Computed values

With HSEsol+SOC, we obtain for orthorhombic Cs3KCu3Ag [Pmm2] (remark: doubtful: it relaxed to a cell whose proportions differ from the given one's by over 8%) an energy of mixing from Cs4Cu3Ag and K4Cu3Ag in the Pmm2 structure of 9.684 meV/atom.